First-principles data

[LAK] TiTaNiAl5 intermetallic (space group P2) (remark: doubtful: it includes the strain energy of another functional's geometry): formation energy from the elements = -0.32 eV atom⁻¹
[BEEF-vdW] CaGe2P2 (space group R-3m): electronic density of states near the Fermi level (within about 0.2 eV) = 0.059 states/eV per atom
[PBEsol] VCu3 intermetallic (space group Fm-3m): elastic stiffness constant C44 = 136.3 GPa, polycrystalline Poisson's ratio ν (Hill average) = 0.352
[HSE06] Li2MnTeO6 (space group R3), uud spin arrangement: net spin moment = 0.10 μB/atom